Simulation summary

We ran HSE06 on Ca on Ga's site next to Mn on Ga's site in wurtzite GaN (P63mc) (charge 0, spin 3/2, about Cs symmetry, nucleus: Ga with 4 N at 1.93 to 1.95 Å, 3.23 Å from the atom with the most spin, mean of 2 alike) (remark: the isotropic part lacks core polarization) and found that its A_iso(⁶⁹Ga) is 19.8 MHz and its dipolar hyperfine coupling T(⁶⁹Ga) (A∥ = A_iso + 2T) is 1.70 MHz.